L10 AgPd (No. 123) by LDA → bulk modulus B0 177 GPa
TiSiO4 (No. 65) by MACE-MPA-0+D3(BJ) (machine-learned potential) → bulk modulus B0 262 GPa
HfVPt5NiSi8 (No. 6) by SevenNet-l3i5 (machine-learned potential) → bulk modulus B0 159 GPa
ordered W0.5Mo0.5Si2 (No. 65) by PET-MAD-S 1.6 (machine-learned potential) → bulk modulus B0 197 GPa
ordered CaBr0.5Cl1.5 (No. 6) by PET-OMat-S (machine-learned potential) → bulk modulus B0 30 GPa
Pb2MoWO8 (No. 82) by PBEsol → bulk modulus B0 75 GPa
NiSeS (P21/c) by PET-OMat-S (machine-learned potential) → bulk modulus B0 87 GPa
Cd6ZnHgSe8 (No. 1) by Stillinger-Weber (force field) → bulk modulus B0 55 GPa
Hf2SiGeO8 (No. 71) by SevenNet-l3i5 (machine-learned potential) → bulk modulus B0 225 GPa
InGa2Al2P5 (Pm) by MACE-MPA-0+D3(BJ) (machine-learned potential) → bulk modulus B0 87 GPa
SnGeSi4N8 (No. 6) by PET-OMat-S (machine-learned potential) → bulk modulus B0 185 GPa
ordered Zr0.5Ti0.5Si (No. 31) by SevenNet-l3i5 (machine-learned potential) → bulk modulus B0 143 GPa
Al6PAs5 (No. 6) by GFN1-xTB (tight binding) → bulk modulus B0 68 GPa
TiMo5Co4Si6 (No. 38) by SevenNet-l3i5 (machine-learned potential) → bulk modulus B0 205 GPa
MnIrB4 (Pmm2) by PET-OMat-S (machine-learned potential) → bulk modulus B0 277 GPa
Ti2NbN3 (No. 71) by MACE-MPA-0 (machine-learned potential) → bulk modulus B0 268 GPa